Simulation summary

[r²SCAN+rVV10] B1 MgO with 4 substitutional Zn on the Mg sublattice per 16-formula-unit supercell, one quasi-random cell, stress-free, space group Fmm2, pseudocubic axes a ≤ b ≤ c (remark: not checked against measurements; includes local shifts around the defects): mean polar displacement of Mg along a = 0.000 Å, mean polar displacement of Mg along b = 0.000 Å, mean polar displacement of Mg along c = 0.000 Å, ionic polarization from formal charges = 0.0 μC/cm²